Computed values

Crystal	Symmetry	Case	Method	Remark	Result
aqueous Si–O hydrolysis (cluster: Si(OSiH₃)₃-OH, model for: SiO₂, reagent: H2O, assisting species: H₃PO₄)	-	extra explicit waters: 3, etchant: 1 M, mechanism: associative, path: alternative to the lowest found	PBE0-D3(BJ)/SMD//B3LYP-D4	this method missed its lab check	activation free energy at 25 °C (largest rise from the reactants or any earlier minimum) 73.9 kJ mol⁻¹
α-Al2O3	R-3c	Os on Al's site, net spin 3 μB at charge +2 and 2 μB at charge +1	r²SCAN + one-dimensional multiphonon theory with HSE06 coupling	depends on where the coupling is taken; such values missed their lab check badly, and real capture can be far faster	direct multiphonon hole capture cross-section at room temperature, charge state +1 1.9e-20 cm²